Simulation summary

1. BiPO2Se2 [Cmmm]: PBE formation energy -0.42 eV/atom